[RPBE//rev-vdW-DF2] the reaction Ni(CH2CCH2)* → Ni* + CH2CCH2* on Si-terminated NiSi2(111) (remark: this method puts whole depositions too far uphill): reaction energy for separately adsorbed reactants and products = -0.29 eV
[r²SCAN] In-Ga-Zn oxide (amorphous, 2:1:2 metal atomic ratio), O atom (bonded to 3 In and 1 Ga at 2.08 to 2.25 Å), defect-free quenched configuration #3 (remark: such values missed their lab check; a learned potential made the glass): ¹⁷O quadrupolar coupling constant C_Q = 1.93 MHz, EFG asymmetry parameter η = 0.84
[PW6B95-D3(BJ)//ωB97X-D3(BJ)] an intermediate of the gas-phase ligand exchange B(CH3)3 + AlH3 → BH(CH3)2 + AlH2(CH3), singlet, with both the old and the new bonds (remark: not checked against measurements): enthalpy change from the free reactants at 298 K = -77.8 kJ/mol
[HSE06 (partly with r²SCAN force constants) + T-matrix and Boltzmann transport] alpha-Al2O3 (space group R-3c), C on Al's site, charge +1, C relaxed off the site, no free-carrier scattering, 1e20 defects/cm³ (remark: the same calculation in r2SCAN missed its lab check on dopants that give free carriers; the defect's scattering is probably a little low): mean inverse phonon lifetime at 2 THz from defect-induced force-constant changes alone = 1.7 ns⁻¹, mean inverse phonon lifetime at 3 THz from defect-induced force-constant changes alone = 8.4 ns⁻¹, mean inverse phonon lifetime at 4 THz from defect-induced force-constant changes alone = 29 ns⁻¹, mean inverse phonon lifetime at 6 THz from defect-induced force-constant changes alone = 210 ns⁻¹, mean inverse phonon lifetime at 8 THz from defect-induced force-constant changes alone = 200 ns⁻¹, mean inverse phonon lifetime at 12 THz from defect-induced force-constant changes alone = 220 ns⁻¹
[r²SCAN with HSE06 band edges] monoclinic HfO2 (space group P21/c), Si on Hf's site (remark: such peaks were too low in GaN): luminescence band maximum for radiative capture of a hole by the defect with charge -1 = 2.45 eV
[rev-vdW-DF2] reaction 5 TaF5(g) + 37/4 SiHCl3(g) + 37/4 H2(g) → Ta5Si3(s) + 25/4 SiF4(g) + 111/4 HCl(g) (remark: this method missed its lab check, putting depositions too far uphill): reaction energy from total electronic energies = 11.41 eV, reaction free energy ΔG(T = 200 °C, pi = 1 bar for each gas) = 5.37 eV, reaction free energy ΔG(T = 300 °C, pi = 1 bar for each gas) = 4.11 eV, reaction free energy ΔG(T = 400 °C, pi = 1 bar for each gas) = 2.86 eV
[optB86b-vdW on r²SCAN geometries] MoN (space group Pnma), vacancy-assisted titanium migration, on the Mo site, paired with a V_Mo, axes b < c < a (remark: not checked against measurements; the perfect host can distort, which makes this less sure; activation energies built on it missed their lab check): migration energy in the (100) plane = 2.96 eV, Em (3D), upper bound = 3.28 eV, E_saddle,max (solute hops) − E_min (solute–vacancy pair) = 2.52 eV
[HSE06-D3(BJ)//r²SCAN+rVV10] bare Si(100), with buckled dimers (p(2×2)), reaction BCl3 → BCl2* + Cl* (dissociative adsorption), 1.18 nm² surface cell (remark: its k-points omit Γ, so the gap may be too wide): theoretical band gap of the thin slab before the reaction step (surface states included) = 0.80 eV, vacuum-aligned highest occupied eigenvalue of the initial slab = -5.51 eV, pre-reaction slab LUMO (vs. vacuum) = -4.71 eV, theoretical E_LUMO − E_HOMO of the thin slab with the products on the surface (surface states counted) = 0.72 eV
[r²SCAN] amorphous In-Ga-Zn oxide (In:Ga:Zn = 3:1:2), Ga atom (neighbours O at 1.85, 1.86 and 1.90 Å; nearest metal In at 3.03 Å; 1.81 Å from the defect) with the most spin in its sphere at an O vacancy (charge +1; the missing O was bonded to 2 In, 1 Ga and 1 Zn; nearest metals Ga at 1.8 Å, In at 2.2 Å, In at 2.6 Å, Zn at 2.7 Å and Ga at 3.7 Å) (remark: a learned potential made the glass; it may ionize in a larger cell; this form is never the stable one in HSE06): s-channel spin population in the atom's projector augmented-wave sphere = 0.131 electrons, p-orbital spin population in the atom's PAW sphere = 0.109 electrons, d spin density integrated over the atom's PAW sphere = 0.002 electrons
[rev-vdW-DF2] CH3 adsorbed on (111)-oriented, Al/Sc-terminated Al3Sc after prior adsorption of 9.5 C atoms per nm², 1.16 nm² surface supercell (remark: the surface itself rearranges; the layer rearranges into a lower form than its reference; an adsorbed state may be short-lived; may include a further rebuilding of the surface): minimum adsorbate–surface C–Al distance = 2.10 angstrom, minimum adsorbate–surface C–Sc distance = 2.58 angstrom, maximum C–H bond distance in the adsorbate = 1.11 angstrom
[HSE06] single S atom adsorbed on free-standing pentagonal PdS2 monolayer (remark: such sites, shapes and spins missed their lab check): M_tot (spin only, q = 0) = 0.0 Bohr magnetons, M_tot (spin only, q = -1) = 1 Bohr magnetons
[r²SCAN+rVV10//rev-vdW-DF2] cleavage of hydrogen from surface-bound CH3N, with CH2N and H both staying adsorbed, on TaSi2(10-12) terminated by silicon (remark: the same calculation in rev-vdW-DF2 missed its lab check; the surface itself rearranges): activation energy from the adsorbed reactant = 1.05 eV
[ωB97M-V/SMD//B3LYP-D4] second activated complex formed as H3PO4 splits the niobium–oxygen bond of NbO(OH)2-ONbO(OH)2 (a cluster mimicking Nb2O5) in aqueous solution, 3 further explicit waters, etchant at 1 mol/L, a path on which the metal first binds the new group; at this point: H transfer: Wiberg bond index (WBI) for the Nb-O bond to the departing group = 0.81, partial charge on the central Nb from IAO population analysis = 1.82 e, IAO atomic charge on the departing O atom = -0.80 e
[HSE06 on r²SCAN geometries] amorphous InGaZnO4 with a low mass density of 5.24 g cm⁻³, O atom (bonded to 1 In, 1 Ga and 1 Zn; 3.82 Å from the defect) at interstitial H (charge -1; as H on metal; nearest metals Ga at 1.5 Å, Zn at 2.7 Å, Ga at 2.8 Å, Ga at 3.0 Å and In at 3.0 Å) (remark: such values missed their lab check; a learned potential made the glass; usually not the lowest form at this charge): ¹⁷O quadrupolar coupling constant C_Q = 6.34 MHz
[CCSD(T)//ωB97X-D3(BJ)] electron-induced heterolysis SeO2(OH)2 → SeO2(OH)⁺ + OH⁻ in the gas phase (remark: not checked against measurements): thermochemical threshold at 0 K = 11.37 eV
[CCSD(T)//ωB97X-D3(BJ)] gaseous Te(OH)(OiPr), name: hydroxo(isopropoxo)tellurium (remark: not checked against measurements): vertical IP = 8.27 eV, adiabatic IE = 7.95 eV, EA (adiabatic) = 1.07 eV, first VDE of the corresponding monoanion = 2.72 eV